Computed values

harmonic transition-state theory on optB88-vdW//rev-vdW-DF2 run on reaction Rh(MeCp)(chd)* + O* → Rh(chd)* + cyclo[C(CH3)(O)CHCHCHCH]* on Rh(211), chd: 1,3-cyclohexadiene (remark: the same calculation in rev-vdW-DF2 missed its lab check on barriers; an adsorbate's ring lies on the surface, and has nearly left its metal; the barrier may be too low, as DFT didn't follow the whole path; only an estimate, as no saddle converged) finished: log10 of the site-normalized forward rate constant in s⁻¹ at unit coverages, 200 °C = 0.3, log10 of the site-normalized forward rate constant in s⁻¹ at unit coverages, 300 °C = 2.5, log10 of the site-normalized forward rate constant in s⁻¹ at unit coverages, 400 °C = 4.1
r2SCAN-D4/SMD//B3LYP-D4 run on aqueous cleavage of the Si-O bond of Si(OH)3-OC2H5 (a cluster model of deposited SiO2) by water (helped by H3PO4), with 3 extra explicit water molecules and 1 M etchant, via an associative route (remark: this method missed its lab check) finished: effective activation Gibbs energy at 25 °C (maximum rise above the lowest preceding minimum, reactants included) = 60.7 kJ mol⁻¹, decadic logarithm of the Eyring–Polanyi rate per bond in s⁻¹ at 25 °C with etchant at 1 mol dm⁻³ = 2.2
r²SCAN run on low-density amorphous InGaZnO4 (4.75 g/cm³), Ga atom (neighbours O at 1.82, 1.87, 2.04 and 2.12 Å; H at 1.69 Å; nearest metal Zn at 2.72 Å; 1.67 Å from the defect) at an O vacancy holding one H (charge +1; as H on metal; the missing O was bonded to 2 In and 1 Ga; nearest metals Ga at 1.7 Å, In at 2.2 Å, In at 2.3 Å, Ga at 3.0 Å and Zn at 3.1 Å) (remark: not checked against measurements; a learned potential made the glass; without the cell's charged background, about 0.2 eV higher per unit of positive charge; with the core hole its sign may differ) finished: Ga 1s BE shift (initial state only) vs. mean Ga BE of the defect-free film = 0.18 eV, Ga 1s BE shift (initial state only, same atom, defective minus pristine) = 0.21 eV
harmonic transition-state theory on optB88-vdW//rev-vdW-DF2 run on MoO(OH)Cl2* → MoOCl2* + OH* on the Mo/Si-terminated tetragonal MoSi2(110) surface (remark: the same calculation in rev-vdW-DF2 missed its lab check on barriers) finished: decadic logarithm of the forward rate coefficient in s⁻¹ at 200 °C = 4.9, decadic logarithm of the forward rate coefficient in s⁻¹ at 300 °C = 6.2, decadic logarithm of the forward rate coefficient in s⁻¹ at 400 °C = 7.1, log10 of the reverse rate constant in s⁻¹ at 300 °C, per site at unit coverages = 7.0
rev-vdW-DF2 run on bare Ag(111) substrate, ordered monolayer of the carboxylic acid C12H22O2 (R-COOH → RCOO* + ½ H2, R = undec-10-enyl), grafting density 5.56 molecules/nm², 2 per simulation cell (remark: not checked against measurements) finished: ΔE_rxn per molecule (vs uncoated surface + gas, negative if favourable) = -1.11 eV, energy change per unit area on reaction of the gas with the uncoated surface (negative if energy is released) = -6.1 eV/nm², work function of the bare surface = 4.77 eV
r²SCAN run on amorphous In-Ga-Zn oxide (In:Ga:Zn = 1:2:1), Ga atom (bonded to 5 O; 2.41 Å from the defect) at interstitial H (charge -1; as a hydroxyl; nearest metals Ga at 2.4 Å, Ga at 2.4 Å, In at 2.8 Å, Ga at 2.9 Å and Ga at 3.0 Å) (remark: not checked against measurements; a learned potential made the glass; it may ionize in a larger cell; metals trap two of the electrons, and in HSE06 such forms are almost never as stable as charge +1; includes a lasting rearrangement of the glass; without the cell's charged background, about 0.2 eV higher per unit of positive charge; with the core hole its sign may differ) finished: Ga 1s BE shift (initial state only) vs. mean Ga BE of the defect-free film = 0.19 eV, Ga 1s BE shift (initial state only, same atom, defective minus pristine) = 0.26 eV
r2SCAN+rVV10 run on single carbon atom on a suspended single-layer 1H-MoS2 membrane with one sulfur atom missing from its upper side, relaxed site after arrival from above finished: height above the sheet's mid-plane = 0.82 Å, q_Bader(C) = -0.85 e, site-projected magnetic moment of C inside its PAW sphere = 0.00 Bohr magnetons, nearest-neighbor distance from guest C to sheet Mo = 2.02 Å, maximum displacement of the membrane atoms = 0.06 Å, total magnetic moment = 0.00 Bohr magnetons
r²SCAN run on zinc-blende AlAs in F-43m, C on As's site, charge -1, Td symmetry, local vibrational mode: the 4th highest of 4, mostly of atoms other than the defect's C, 3-fold degenerate, in a phonon gap finished: modal KE fraction (nearby As, 2nd highest value of 5) = 0.03, squared amplitude of the normalized mass-weighted eigenvector on a nearby As atom (3rd largest value among 5 such atoms) = 0.03, fractional contribution of a nearby arsenic atom to the kinetic energy of the mode (4th highest of 5 such contributions) = 0.03, fractional contribution of a nearby arsenic atom to the kinetic energy of the mode (5th highest of 5 such contributions) = 0.02
r2SCAN+rVV10 run on GaN(10-10), with one NH2 on each top Ga and one H on each top N, after adsorbing 1.0 HF per nm², 0.99 nm² cell finished: ⟨q_Bader⟩, added F, CN_Ga = 1 = -0.78 e, mean F-Ga bond distance for added F coordinated to 1 Ga = 1.813 Å
r2SCAN ΔSCF on r2SCAN+rVV10 geometries run on clean Si(111)(2×2), adatom–rest-atom model, C atom (bonded to 2 C and O) of intact adsorbed acetylacetone (enol), surface concentration Γ = 0.65 nm⁻² (remark: not checked against measurements; the real surface's full reconstruction is left out; at best metastable, as a reacted form is lower) finished: initial-state part of the C 1s shift (relative to C bonded to O and 2 C in gaseous Hacac, 1.31, 1.38 and 1.49 Å from its heavy neighbours) = -0.03 eV
LAK on r2SCAN geometries run on amorphous In-Zn oxide (In:Zn = 1:5), In atom (bonded to 5 O; 3.83 Å from the defect) at an O vacancy (charge +2; the missing O was bonded to 4 Zn; nearest metals Zn at 1.9 Å, Zn at 2.2 Å, Zn at 2.5 Å, Zn at 2.5 Å and Zn at 3.3 Å) (remark: such values missed their lab check, which had only other elements; a learned potential made the glass) finished: C_Q(¹¹⁵In) = 356 MHz
rev-vdW-DF2 run on the reaction Ir(EtCp)(chd)* → Ir(cyclo[CH2CHCHCHCHCH])(EtCp)* + H* on Ir(211), chd: 1,3-cyclohexadiene (remark: this method missed its lab check; an adsorbate's ring lies on the surface, and has nearly left its metal; DFT didn't follow the whole path) finished: ETS − EIS, with the adsorbed reactant as initial state = 0.13 eV
DLPNO-CCSD(T)/CBS//B3LYP-D4 plus ωB97M-V/SMD solvation run on silicon cluster SiH2(SiH3)-H: Si-H cleavage by aqueous F⁻ with NH4⁺, microsolvated by 3 additional H2O, c(preassociated etchant) = 1 mol/L, associative path (remark: this method missed its lab check; the change with temperature is unreliable) finished: log₁₀(k_TST/s⁻¹) per bond (80 °C, [preassociated etchant] = 1 M) = -2.9
CCSD(T)//ωB97X-D3(BJ) run on the gas-phase dissociation MoCl5(SH) → MoCl5 + SH (remark: not checked against measurements; some of this molecule's thresholds have a large triples correction) finished: dissociation energy at 0 K = 0.85 eV
r2SCAN+rVV10 run on bare NiSi(010), in the setting Pnma, whose b is the shortest axis, Cl atom (in Cl3Nb; bonded to Nb, and to Ni of the surface) of reacted NbCl5 (split into Cl3Nb (on Ni and Si), Cl (on Si) and Cl (on Ni and Si)), coverage 0.89 per nm² (remark: the thin slab distorts; the surface is metastable, as it has a lower form; other products may be lower) finished: d(Cl–Nb) = 2.43 Å, Cl(adsorbate)-Ni(surface) bond distance = 2.33 Å, height along the surface normal, measured from the adsorbate-free slab's topmost heavy atom = 2.4 Å
LAK on r2SCAN geometries run on a-InGaO (In:Ga = 1:1), O atom (neighbours Ga at 1.86 Å (which has 4 O), Ga at 1.93 Å (4 O), In at 2.15 Å (5 O); 2.95 Å from the defect) at an O vacancy with one H 3.2 Å away (charge 0; as H on metal; the missing O was bonded to 1 In and 2 Ga; the metals nearest to the vacant site are In at 1.6 Å, Ga at 2.0 Å, Ga at 2.7 Å, Ga at 3.5 Å and In at 3.7 Å) (remark: a learned potential made the glass; this form is never the stable one in HSE06) finished: s-projected atomic spin population (PAW sphere) = 0.005 electrons, l = 1 projected spin population in the atom's PAW augmentation sphere = 0.059 electrons
HSE06 run on polar orthorhombic hafnium(IV) oxide in #29, titanium-yttrium pair (Ti_Hf–Y_Hf), charge 0, spin 1/2, about C1 symmetry, nucleus: O with 2 Hf at 2.13 to 2.25 Å, 1 Ti at 2.15 Å and 1 O at 2.25 Å, with the most spin (remark: a lower, rearranged state exists; the electron may be partly the host's own) finished: ¹⁷O A_iso = -61.9 MHz, axial component of the ¹⁷O hyperfine tensor, (A∥ − A_iso)/2 = -94.6 MHz, CQ(¹⁷O) = -9.18 MHz, asymmetry parameter η = 0.05, integrated spin magnetization in the atom's Voronoi volume = 0.602 electrons, s-projected spin magnetization within the atom's PAW sphere = 0.012 electrons
HSE06 run on wurtzite aluminium nitride, hafnium-zinc pair (Hf_Al–Zn_Al), charge -1, spin 1/2, about Cs symmetry, nucleus: Zn with 4 N at 2.00 to 2.05 Å, part of the defect, 3.05 Å from the atom with the most spin (remark: the isotropic part lacks core polarization) finished: ⁶⁷Zn Fermi contact parameter a = -0.17 MHz, axial component (A∥ − A_iso)/2 of the ⁶⁷Zn hyperfine tensor = 0.07 MHz
rev-vdW-DF2 run on sublimation 1/2 Er2(C2H12B2N)6(s) → ErB6C6H36N3(g) (C2H12B2N has SMILES [BH3-][N+]([BH3-])(C)C), molecular crystal, space group Pna21, 4 formula units per primitive cell, an ordered model of a disordered crystal (remark: this method missed its lab check on differences between like compounds; this functional's sublimation energies depend on the pseudopotentials) finished: sublimation energy excluding zero-point and thermal contributions = 122.6 kJ mol⁻¹, sublimation enthalpy at 298 K from the static energy with a −2RT correction = 117.7 kJ mol⁻¹
RPBE ΔSCF on r2SCAN+rVV10 geometries run on bare TiN(100), surface Ti atom (bonded to 5 N, and to Cl of the adsorbate; 0.1 Å below the adsorbate-free surface's top heavy atom; one of 4 alike) beside the adsorbed product of the step Si2Cl6 → SiCl3* + SiCl3* (SiCl3 = trichlorosilyl), coverage 0.86 per nm² (remark: its lab check passed, but had no case like this; the product may have lower forms) finished: ΔEB(Ti 2p3/2) relative to the substrate line = 0.18 eV
HISS run on ZB gallium monoarsenide, gallium-hydrogen pair (Ga_As–H_i), total spin moment of 0 μB in the +1 charge state and 1 μB in the 0 charge state (remark: the spin is unsure; such values missed their lab check) finished: structural relaxation energy of the q = +1 state from the atomic positions of the q = 0 state = 0.33 eV, S (q = +1, from the q = 0 geometry) = 24, energy of the effective phonon mode at charge +1, 1D configuration coordinate for the +1/0 transition = 13 meV, structural relaxation energy of the q = 0 state from the atomic positions of the q = +1 state = 0.63 eV, S (q = 0, from the q = +1 geometry) = 30, energy of the effective phonon mode at charge 0, 1D configuration coordinate for the +1/0 transition = 21 meV
HSE06 run on monoclinic ZrO2 in P21/c, Al on Zr's site next to Y on Zr's site, charge -1, spin 1/2, about C1 symmetry, nucleus: Y with 7 O at 2.16 to 2.57 Å, part of the defect, 2.57 Å from the atom with the most spin (remark: this charge is never the stable one; the isotropic part lacks core polarization) finished: ⁸⁹Y Fermi contact coupling a_iso = -7.95 MHz, ⁸⁹Y uniaxial hyperfine constant (A∥ − a_iso)/2 = -1.84 MHz
r2SCAN+rVV10 run on Q³ α-cristobalite SiO2(101) surface (4.9 SiOH nm⁻²), band of the antisymmetric Si-N stretch of N bonded to two C and Si (mixed with the symmetric N-C stretch of CH3 bonded to N; one mode per cell) at the reacting site after the step O-SiMe3* + SiH(NMe2)3 → O-SiH(NMe2)2* + SiMe3(NMe2) (earlier: SiMe3(NMe2) binds at O-H and loses NMe2 as HNMe2), A_cell = 1.6 nm² (remark: not checked against measurements; the product may have lower forms; less sure, as it couples to atoms that were held) finished: infrared intensity per cell for polarization perpendicular to the surface = 9.2 km/mol
LDA on r2SCAN+rVV10 geometries run on free-standing SnO2 in the rutile structure (P42/mnm, (110) slab, thickness = 4 cation layers), 2×1 supercell, 4 HF adsorbed on each surface per 43 Å² cell (remark: not checked against measurements) finished: surface energy γ (mean of both faces, relative to the crystal and free HF at 0 K) = -1.01 J/m^2, excess energy over bulk rutile (space group P42/mnm) and isolated HF at 0 K = -339.3 meV per cation, binding energy per adsorbed HF relative to the pristine film (negative for favorable binding) = -1.581 eV